Simulation summary

4H-SiC [P63mc], Mn on Si's site, 4H polytype, quasi-cubic (k) Si site, charge -1, 4 unpaired electrons, no free-carrier scattering, 1e20 defects/cm³ by r²SCAN + T-matrix and Boltzmann transport (remark: this method missed its lab check on dopants that give free carriers; the defect's scattering is probably a little low; leaves out scattering by the defect's spin or reorientation; rough, as its electronic state depends on the k-points; sensitive to a small gap between the defect's levels) -> mean defect scattering rate of 2 THz phonons 0.78 ns⁻¹, mean defect scattering rate of 3 THz phonons 5.2 ns⁻¹, mean defect scattering rate of 4 THz phonons 34 ns⁻¹, mean defect scattering rate of 6 THz phonons 230 ns⁻¹, mean defect scattering rate of 8 THz phonons 150 ns⁻¹, mean defect scattering rate of 12 THz phonons 100 ns⁻¹
GaInO4Zn [P2/m], Si–vacancy complex (SiGa–VIn), with its cations ordered, on the In site with 6 O neighbours at a mean 2.19 Å, net spin 1 μB at charge +1 and 2 μB at charge 0, in a metastable form at charge +1 and 0 by HISS (remark: the same atoms are lower as another defect; may be a broken-symmetry spin state; one charge is never the lowest (negative U)) -> generalized coordinate change ΔQ, charge states +1/0 3.52 amu^½ Å, maximum displacement of any atom between the q = +1 and q = 0 geometries 0.21 angstrom
amorphous InGaO_x (In/Ga = 2/1), In atom (bonded to 4 O and 1 H; to 5 O without the defect; 1.95 Å from the defect) at an O vacancy holding one H (charge +1; as H on metal; the missing O was bonded to 2 In and 1 Ga; nearest metals Ga at 2.0 Å, In at 2.1 Å, In at 2.2 Å, In at 3.4 Å and In at 3.6 Å) by LAK on r²SCAN geometries (remark: such values missed their lab check, which had only other elements; a learned potential made the glass; includes a lasting rearrangement of the glass) -> ¹¹⁵In quadrupolar coupling constant C_Q -134 MHz
alpha-Al2O3, Hf–Hf complex (HfAl–HfAl), charge +1, spin 1/2, about D3 symmetry, nucleus: O with 2 Al at 1.87 Å and 2 Hf at 2.15 Å, 2.15 Å from the atom with the most spin, mean of 3 alike by HSE06 hybrid DFT -> ¹⁷O principal hyperfine coupling constant (smallest in magnitude) -4.79 MHz, principal component of A(¹⁷O) with the second-largest magnitude -5.25 MHz, ¹⁷O principal hyperfine coupling constant (largest in magnitude) -21.0 MHz, core-polarization contribution to the ¹⁷O isotropic hyperfine coupling constant 3.00 MHz
Ru(CH3C(CH2)CH3)Cl3 adsorbed on a (110)-oriented RuAl substrate with a mixed Al/Ru terminating layer by rev-vdW-DF2 -> Bader charge on the adsorbate (net) -1.48 e, work-function difference between the surface with and without the adsorbate, one adsorbate per 1.01 nm² -0.25 eV, largest harmonic frequency of the adsorbed species 3024 cm^-1
amorphous 3:2:1 indium-gallium-zinc oxide, O atom (bonded to 1 In, 2 Ga and 1 Zn; 3.86 Å from the defect) at interstitial H (charge -1; as H on metal; nearest metals Ga at 1.7 Å, Ga at 1.9 Å, Ga at 2.8 Å, Ga at 2.9 Å and In at 3.3 Å) by r2SCAN meta-GGA (remark: such values missed their lab check; a learned potential made the glass; usually not the lowest form at this charge) -> ¹⁷O quadrupole coupling constant (C_Q) -2.79 MHz, electric-field-gradient (EFG) asymmetry η 0.72
m-O2Zr, Cl–Mg complex (ClO–MgZr), charge 0, spin 1/2, on the O site with 3 Zr at a mean 2.09 Å, about C1 symmetry, nucleus: Zr with 6 O at 2.05 to 2.25 Å and 1 Cl at 2.67 Å, 5.1 Å from the atom with the most spin by r²SCAN on HSE06 geometries (remark: this charge is never the stable one; the isotropic part lacks core polarization; in a test radical the isotropic part was over 25% off the all-electron value) -> ⁹¹Zr dipolar hyperfine term T (A∥ = a_iso + 2T) -1.91 MHz
bare Cu(111) surface, intact adsorbed SiH2(NMe2)2, coverage 1.14 per nm² by r²SCAN on r²SCAN+rVV10 geometries -> work function of the adsorbate-covered surface 3.47 eV
clean (-111) face of HfO2 in the monoclinic phase, O atom (bonded to C and Si, and to Hf of the surface) of intact adsorbed SiMe3(OMe), coverage 0.76 per nm² by r²SCAN+rVV10 -> bond length d(O-C) 1.45 angstrom, bond length d(O-Si) 1.70 angstrom, O–Hf(surf) bond length 2.34 angstrom, height relative to the topmost heavy atom of the surface before adsorption 1.3 angstrom
amorphous 3:1:1 indium-gallium-zinc oxide, O atom (bonded to 3 In and 1 Ga; 3.08 Å from the defect) at interstitial H (charge -1; as a hydroxyl; nearest metals Zn at 2.3 Å, In at 2.5 Å, Zn at 2.5 Å, In at 2.7 Å and In at 3.0 Å) by HSE06 on r²SCAN geometries (remark: such values missed their lab check; a learned potential made the glass; metals trap two of the electrons, and in HSE06 such forms are almost never as stable as charge +1) -> ¹⁷O quadrupole coupling constant (C_Q) -1.63 MHz
amorphous Ga-Zn oxide (Ga:Zn = 5:1), Ga atom (with a share of the trapped electrons; neighbours O at 1.84, 1.89 and 2.04 Å; H at 2.20 Å; nearest metal Ga at 2.39 Å; 1.92 Å from the defect) at an O vacancy holding one H (charge -1; as H on metal; the missing O was bonded to 3 Ga; nearest metals Ga at 1.9 Å, Ga at 2.0 Å, Ga at 2.5 Å, Ga at 2.9 Å and Zn at 3.0 Å) by r2SCAN meta-GGA (remark: a learned potential made the glass; metals trap two of the electrons; includes a lasting rearrangement of the glass) -> ns(defect) − ns(no defect) within the same atom's sphere 0.16
MoN [Pnma], S bound to the Mo vacancy, S next to 5 Mo and 4 N, host N displaced off the lattice sites, including the vacancy's formation, S taken from H2S with release of H2, removed Mo referred to the pure element by PBEsol on rescaled r²SCAN geometries (remark: not checked against measurements; the defect's cell may have distorted, which slightly raises its energy) -> dissolution energy neglecting zero-point vibrations 4.35 eV, ZPE-corrected solution energy (ZPE from r2SCAN) 4.29 eV
amorphous 1:4:1 indium-gallium-zinc oxide, nearest metal to an H on metal at interstitial H (charge -1) by HSE06 ΔSCF on r²SCAN geometries (remark: not checked against measurements; a learned potential made the glass; without the cell's charged background, about 0.2 eV higher per unit of positive charge; some sites include a lasting rearrangement of the glass; most sites probably have a lower form) -> Ga 2p ⟨ΔEb⟩ over 21 Ga sites (zero at the mean Ga binding energy of the film without defects) -0.37 eV, minimum Ga 2p core-level binding-energy shift over 21 Ga sites (relative to the Ga mean in the defect-free film) -0.93 eV, Ga 2p core-level binding energy shift relative to the Ga average in the defect-free film (maximum over 21 sites where the atom is Ga) 0.14 eV, site-averaged gallium 2p core-electron binding energy shift (ΔCEBE) for the 7 sites bonded to 3 oxygen and 1 hydrogen atoms, relative to the gallium mean in the defect-free film -0.27 eV, site-averaged gallium 2p core-electron binding energy shift (ΔCEBE) for the 10 sites bonded to 4 oxygen and 1 hydrogen atoms, relative to the gallium mean in the defect-free film -0.40 eV, site-averaged gallium 2p core-electron binding energy shift (ΔCEBE) for the 4 sites bonded to 5 oxygen and 1 hydrogen atoms, relative to the gallium mean in the defect-free film -0.47 eV
shorted capacitor with a tetragonal PbTiO3 (001) ferroelectric layer (P4mm) on SrRuO3(001) with SrO termination and under Pd(001), 17 cation planes thick, ending in TiO2, cubic perovskite SrRuO3 and fcc Pd strained to fit the film, abrupt single-domain model, polarized away from the top interface, planes counted from the interface that the polarization points away from by r²SCAN+rVV10 (remark: not checked against measurements) -> LDOS at EF (cation plane 1) 0.072 per eV per cation, LDOS at EF (cation plane 2) 0.0062 per eV per cation, LDOS at EF (cation plane 3) 0.0031 per eV per cation, LDOS at EF (cation plane 4) 0.00026 per eV per cation, LDOS at EF (cation plane 5) 0.00011 per eV per cation, LDOS at EF (cation plane 6) 1.6e-05 per eV per cation
gas-phase silylation Ir(Me-amd)(CO)2 + Si2H6 → Ir(SiH3)(CO)2 + SiH3N(C(CH3)(NCH3))(CH3), Me-amd: N,N'-dimethylacetamidinate by PBE0-D3(BJ)//ωB97X-D3(BJ) (remark: not checked against measurements) -> singlet TS enthalpy at 298 K with respect to the isolated reactants (step 2 of 2) 8.9 kJ mol⁻¹
Al(C2H5)2* dissociating to Al(C2H5)* + C2H5* on Al/Cu-terminated θ-CuAl2 (101) by harmonic transition-state theory on RPBE//rev-vdW-DF2 -> lg(k_fwd/s⁻¹) at 200 °C 6.2, lg(k_fwd/s⁻¹) at 300 °C 7.2, lg(k_fwd/s⁻¹) at 400 °C 7.9, log10 of the reverse rate constant in s⁻¹ at 300 °C, per site at unit coverages 5.5